interstitial O in amorphous InGaZnO4, charge 0, as a peroxide ion, with O bonded to Ga at 1.94 Å, In at 2.21 Å, and O bonded to In at 2.10 Å, Zn at 2.17 Å
functional: r2SCAN
remark: a learned potential made the glass
d_O–O: 1.474 Å
highest harmonic vibrational frequency of the defect atoms (host fixed): 900 1/cm
mean QTAIM charge of those O atoms: -0.70 e

gas-phase ion-pair formation e⁻ + NbEtCl4 → NbEtCl3⁺ + Cl⁻ + e⁻
functional: B2GP-PLYP-D3(BJ)//ωB97X-D3(BJ)
remark: not checked against measurements
thermochemical reaction threshold ΔE(0 K): 6.91 eV

NbRh (space group P4/mmm), r2SCAN structure
functional: LAK + Boltzmann transport with a constant mean free path
remark: not checked against measurements; the lattice has imaginary phonons at 295 K in one or more functionals
relative resistivity change in a transverse magnetic field (orbital effect, averaged over three axes, B times mean free path of 100 T nm): 0.39 %
relative resistivity change in a transverse magnetic field (orbital effect, averaged over three axes, B times mean free path of 1000 T nm): 13 %
longitudinal orbital MR (three-axis average, field × mean free path = 100 T nm): 0.15 %
longitudinal orbital MR (three-axis average, field × mean free path = 1000 T nm): 5.5 %

amorphous SiO2 with 4.1 OH per nm², etch step (*O)2Si(OH)2 + HF(g) → (*O)SiF(OH)2 + *OH (HF breaking the Si-O back bond; once the site has reacted with 1 H2O), at the Si that starts bonded to O at 1.61, O at 1.63, O at 1.63 and O at 1.63 Å, whose 1.63 Å bond breaks, 1.45 nm² cell
functional: rev-vdW-DF2//r²SCAN+rVV10
remark: not checked against measurements; one patch of a glass that a learned potential made; one site of one small amorphous model; the surface is metastable, as it has a lower form
E_ads of the reactant (negative if bound): -0.59 eV
E_rxn (product minus isolated reactants): -0.36 eV
product energy relative to the separated reactants at the best site found: -0.64 eV

Al lattice-matched in-plane to an Hf(0001) substrate
functional: r²SCAN+rVV10
lattice mismatch strain with respect to the film's own fcc (111) (positive for a film in tension): 12.9 %

cubic gold (Au) (space group Fm-3m), B_i defect
functional: PBEsol
remark: not checked against measurements
formation energy relative to the most stable B site: 0.00 eV

pair of neutral Kr and Ru atoms in vacuum, lowest electronic state found, relative to the separated-atom limit
functional: scalar-relativistic r²SCAN
remark: not checked against measurements
interaction energy at a separation of 0.8 Å: 477.9 eV
interaction energy at a separation of 0.9 Å: 301.3 eV
interaction energy at a separation of 1 Å: 190.0 eV
interaction energy at a separation of 1.1 Å: 120.6 eV
interaction energy at a separation of 1.2 Å: 77.26 eV
interaction energy at a separation of 1.3 Å: 50.24 eV

Chevrel-phase Mo3Se4, geometry optimized at the r²SCAN level
functional: r2SCAN
ballistic conductance per unit area across the (0001) plane: 0.0838 ×10¹⁵ S/m²
ballistic conductance per unit area across the (10-10) plane: 0.111 ×10¹⁵ S/m²
ballistic conductance per unit area across the (11-20) plane: 0.110 ×10¹⁵ S/m²
ballistic conductance per unit area across the (10-11) plane: 0.0992 ×10¹⁵ S/m²

amorphous HfO2 film surface with an areal OH density of 6.7/nm², reaction [C4H9O3P]H* + HfI4 → [C4H9O3P]HfI3* + HI at a full inhibitor layer of butylphosphonic acid (bound by BuPO3H2 + OH* → PC4H10O3* + H2O; 3.3 per nm²), less one molecule per cell,, 10 Pa gas pressure, 1.19 nm² cell
functional: transition-state theory on rev-vdW-DF2//r²SCAN+rVV10
remark: not checked against measurements; one patch of a glass that a learned potential made; with estimated vibrations
log10 of the site-normalised net rate (s⁻¹) at 150 °C, parallel reactions not considered: 2.6
log10 of the site-normalised net rate (s⁻¹) at 250 °C, parallel reactions not considered: 2.6
log10 of the site-normalised net rate (s⁻¹) at 350 °C, parallel reactions not considered: 2.1

gaseous TaOF⁻, doublet, anion of: fluorooxotantalum
functional: ωB97X-D3(BJ)
Hirshfeld charge on Ta: -0.14 e
Hirshfeld charge on O: -0.52 e
Hirshfeld charge on F: -0.33 e
spin population (Hirshfeld) of the tantalum atom: 0.99
spin population (Hirshfeld) of the oxygen atom: -0.01
spin population (Hirshfeld) of the fluorine atom: 0.02

Ru(0001), with a quarter layer of O in hcp hollows (2×2), As atom (bonded to 3 Ru of the surface) of reacted AsH3 (split into As (on Ru) and 3 × H (on Ru)), coverage 0.99 per nm²
functional: RPBE ΔSCF on r²SCAN+rVV10 geometries
remark: its lab check passed, but had no case like this; its calibration, in a metal, may not carry over; other products may be lower
As 3d5/2 binding energy (referenced to the Fermi level, calibrated to one measured line): 40.45 eV

a shorted capacitor of wurtzite Al0.67Sc0.33N (0001) between RuO2-ended SrRuO3(001) electrodes, 8 cation planes thick, ordered alloy with zigzag chains of the rarer cation, cubic perovskite SrRuO3 strained to fit the film, single domain
functional: RPBE on r²SCAN+rVV10 geometries
remark: not checked against measurements; the electrode is strained by up to 6.2%; an electrode reconstructed; an interface reacted; a band edge is near the Fermi level in r2SCAN+rVV10, so carriers may spill into the film
internal electric field along the film normal (positive along the polarization): -7.2 MV/cm

gaseous Ga(CH3)F2
functional: ωB97X-D3(BJ)
electric dipole moment: 3.56 D

bare Co(0001), ordered monolayer of the phosphonic acid C11H23O3P (R-PO(OH)2 → RPO3H* + ½ H2, R = undec-10-enyl), 3.81 molecules per nm², 1 per cell
functional: rev-vdW-DF2
remark: this kind of calculation missed its lab check
SAM thickness (uncoated surface's top atom to molecules' top atom, H atoms excluded): 11.7 Å

Si dangling bond (backed by three Si) with added H near the interface of HfO2/SiO2 on Si(001) (model 2), 0.8 Å beneath the top (001) surface of Si in contact with SiO2, interface 1
functional: r2SCAN
remark: one site in one model; a lower structure may be missing; the same calculation in HSE06 missed its lab check
E_b (positive if bound) vs. H_i at a depth of 6.5 Å in Si, at E_F = E_v(Si): 2.18 eV
binding energy with respect to the hydrogen interstitial 6.5 Å deep in the silicon (positive when bound) for a Fermi level in the middle of the silicon band gap: 2.56 eV
binding energy relative to interstitial H at a depth of 6.5 Å in the Si (positive if bound) with the Fermi level at the Si conduction band minimum: 2.29 eV

gas-phase reaction AlH2(nPr) → AlH + C3H8
functional: ωB97M(2)//PBE0-D3(BJ)
remark: not checked against measurements
one-step activation enthalpy at 298 K: 254.8 kJ mol⁻¹